Compound & Symmetry & Theory & Largest principal effective mass of holes [m_e] & Vertical energy spacing from the valence band edge to the next band below [eV] & Closest approach in energy of the top valence band to the next lower band around the VBM [eV] & Depth of the highest opposite-spin valence state below the valence band maximum [eV] \\
\hline
GeSiTe₃ & #12 & r²SCAN+rVV10 & 3.93 & 0.68 & 0.58 & 0.00 \\